DFT results

| Formula | System | Functional | Remark | Result |
|---|---|---|---|---|
| gas-phase reaction Sc(Me-amd)3 → Sc(Me-amd)2(CH3) + CH3NCNCH3 | Me-amd: N,N'-dimethylacetamidinate | r2SCAN-D4//PBE0-D3(BJ) | not checked against measurements | reaction enthalpy at 298 K 265.6 kJ/mol |
| gas-phase reaction AlMe2(NHEt) → AlMe2(NH2) + C2H4 | - | PBE0-D3(BJ) | not checked against measurements | reaction enthalpy at 298 K 76.8 kJ/mol; reaction entropy at 298 K and 1 bar 145 J/(mol K) |
| gas-phase silylation Ir(Me-amd)(CO)2 + SiH4 → Ir(SiH3)(CO)2 + HMe-amd | HMe-amd: N,N'-dimethylacetamidine, Me-amd: N,N'-dimethylacetamidinate | PW6B95-D3(BJ)//ωB97X-D3(BJ) | not checked against measurements | reaction enthalpy at 298 K 107.1 kJ/mol |
| gas-phase reaction Hf(OEt)4 → Hf(OH)(OEt)3 + C2H4 | - | CCSD(T)//PBE0-D3(BJ) | not checked against measurements | reaction enthalpy at 298 K 58.6 kJ/mol |
| gas-phase reaction SiMe3(NEtMe) → SiMe3(NHMe) + C2H4 | - | ωB97M(2)//PBE0-D3(BJ) | not checked against measurements | reaction enthalpy at 298 K 77.6 kJ/mol |
| the gas-phase reaction TiEt4 → TiHEt3 + C2H4 | - | ωB97M(2)//PBE0-D3(BJ) | not checked against measurements | reaction enthalpy at 298 K 135.0 kJ/mol |
| gas-phase reaction Ga(NEtMe)3 + H2S → Ga(NEtMe)2(SH) + HNEtMe | - | ωB97M(2)//PBE0-D3(BJ) | not checked against measurements | reaction enthalpy at 298 K -60.7 kJ/mol |
| gas-phase reaction Hf(CH3)2Cp2 + Si(NH2)4 → Hf(NHSi(NH2)3)(CH3)2Cp + CpH | second reactant: a molecular model of an amino group; surface modeled: silicon nitride | PW6B95-D3(BJ)//ωB97X-D3(BJ) | not checked against measurements; the new group bends back onto the metal, which a surface may not allow | reaction enthalpy at 298 K 46.0 kJ/mol |
| the gas-phase reaction WBr4 + H2 → WHBr3 + HBr | - | r2SCAN-D4//PBE0-D3(BJ) | not checked against measurements | reaction enthalpy at 298 K 117.1 kJ/mol |
| the gas-phase reaction TaF5 + H2S → TaF4(SH) + HF | - | PBE0-D3(BJ) | not checked against measurements | reaction enthalpy at 298 K 59.0 kJ/mol; reaction entropy at 298 K and 1 bar 1 J/(mol K) |
| gas-phase reaction CH3C(O)NCH2 → CH3CO + CH2N | - | ωB97M-V//PBE0-D3(BJ) | not checked against measurements | reaction enthalpy at 298 K 307.7 kJ/mol |
| gas-phase reaction W(OEt)6 + H2O → W(OH)(OEt)5 + EtOH | - | ωB97M(2)//PBE0-D3(BJ) | not checked against measurements | reaction enthalpy at 298 K 19.3 kJ/mol |
| gas-phase ligand exchange Ru(EtCp)(dmpd) + Al(CH3)3 → Ru(EtCp)(CH3) + Al(dmpd)(CH3)2 | dmpd: 2,4-dimethylpentadienyl | r2SCAN-D4//ωB97X-D3(BJ) | not checked against measurements | reaction enthalpy at 298 K 269.8 kJ/mol |
| gas-phase reaction Al(CH3)2Cp → Al(CH3)2 + Cp | - | ωB97M(2)//PBE0-D3(BJ) | not checked against measurements | reaction enthalpy at 298 K 343.0 kJ/mol |
| protonolysis reaction IrF6(g) + CH3OH(g) → Ir(CH3O)F5(g) + HF(g) | - | PBE0-D3(BJ)//ωB97X-D3(BJ) | the same calculation in ωB97M-V missed its lab check on transition metals' reaction enthalpies; strong spin-orbit coupling is left out | reaction enthalpy at 298 K -65.5 kJ/mol |
| Ni(PF3)3 + Si2H6 → Ni(SiH3)2(PF3)3 (gas phase, oxidative addition) | - | PBE0-D3(BJ)//ωB97X-D3(BJ) | the same calculation in ωB97M-V missed its lab check on transition metals' reaction enthalpies | reaction enthalpy at 298 K -77.2 kJ/mol |
| the gas-phase reaction TaF5 + NH3 → TaF4(NH2) + HF | - | ωB97M-V//PBE0-D3(BJ) | not checked against measurements | reaction enthalpy at 298 K 52.9 kJ/mol; Gibbs energy of reaction at 298 K and 1 bar 53 kJ/mol; Gibbs energy of reaction at 500 K and 1 bar 52 kJ/mol; Gibbs energy of reaction at 700 K and 1 bar 51 kJ/mol |
| gas-phase metathesis of TaCl5 with SiH3N(CH3)2 to form Ta(N(CH3)2)Cl4 and SiH3Cl | - | CCSD(T)//ωB97X-D3(BJ) | not checked against measurements | reaction enthalpy at 298 K -44.1 kJ/mol |
| gas-phase reaction SiH3OH → SiHOH + H2 | - | CCSD(T)//PBE0-D3(BJ) | not checked against measurements | reaction enthalpy at 298 K 184.7 kJ/mol |
| gas-phase reaction SiH3N(C(CH3)(NCH3))(CH3) → SiH3NC(CH3)(NCH3) + CH3 | - | CCSD(T)//PBE0-D3(BJ) | not checked against measurements; a species has a lower, rearranged form | reaction enthalpy at 298 K 345.1 kJ/mol |
| gas-phase reaction SbF3 + H2O → SbF2(OH) + HF | - | CCSD(T)//PBE0-D3(BJ) | not checked against measurements | reaction enthalpy at 298 K 22.7 kJ/mol |
| Co(CH2CHCH2)(CO)3 + SiH2Cl2 → CoCl(CO)3 + SiH2ClCH2CHCH2 (gas-phase ligand exchange) | - | CCSD(T)//ωB97X-D3(BJ) | not checked against measurements; a large T1 diagnostic | reaction enthalpy at 298 K 86.1 kJ/mol |
| gas-phase reaction Ru(C2H5)Cp(CO) + SiH(OSiH3)3 → RuH(Si(OSiH3)3)(C2H5)Cp(CO) | second reactant: a molecular model of a hydride; surface modeled: silica | r2SCAN-D4//ωB97X-D3(BJ) | not checked against measurements; the bond is only partly broken in the product | reaction enthalpy at 298 K -117.5 kJ/mol |
| MoI4 + Al(CH3)3 → Mo(CH3)I3 + Al(CH3)2I (gas-phase ligand exchange) | - | PBE0-D3(BJ)//ωB97X-D3(BJ) | not checked against measurements | reaction enthalpy at 298 K -28.2 kJ/mol |
| gas-phase reaction Hacac → CH3CCC(CH3)O + H2O | Hacac: acetylacetone (enol) | ωB97M-V//PBE0-D3(BJ) | not checked against measurements | reaction enthalpy at 298 K 183.9 kJ/mol |
| the gas-phase reaction CoCp2 + H2O → CoCp(OH) + CpH | - | CCSD(T)//PBE0-D3(BJ) | not checked against measurements; a ground state's spin is unsure; a large T1 diagnostic | reaction enthalpy at 298 K 154.5 kJ/mol |
| gas-phase reaction WF4 + SiH4 → WHF3 + SiH3F | - | ωB97M(2)//PBE0-D3(BJ) | not checked against measurements | reaction enthalpy at 298 K 12.6 kJ/mol |
| the gas-phase reaction Al(CH3CH(CH2)CH3)2(dmap) → Al(CH3CH(CH2)CH3)2 + dmap | dmap: 1-dimethylamino-2-propoxide | PBE0-D3(BJ) | not checked against measurements | reaction enthalpy at 298 K 541.5 kJ/mol; reaction entropy at 298 K and 1 bar 234 J/(mol K) |
| the gas-phase protolysis Ir(CH2CHCH2)(CO)3 + N2H4 → Ir(NH2NH)(CO)3 + CH3CHCH2 | - | r2SCAN-D4//ωB97X-D3(BJ) | the same calculation in ωB97M-V missed its lab check on transition metals' reaction enthalpies | reaction enthalpy at 298 K 16.4 kJ/mol |
| gas-phase reaction MoOF4 + SiH(OSiH3)3 → MoO(Si(OSiH3)3)F3 + HF | second reactant: a molecular model of a hydride; surface modeled: silica | r2SCAN-D4//ωB97X-D3(BJ) | not checked against measurements | reaction enthalpy at 298 K 111.7 kJ/mol |
| the gas-phase reaction CH3OH → CH3 + OH | - | r2SCAN-D4//PBE0-D3(BJ) | - | reaction enthalpy at 298 K 356.9 kJ/mol |
| gas-phase reaction SiH2(NHtBu)2 → SiH2(NH2)(NHtBu) + Me2C=CH2 | - | CCSD(T)//PBE0-D3(BJ) | not checked against measurements | reaction enthalpy at 298 K 62.5 kJ/mol |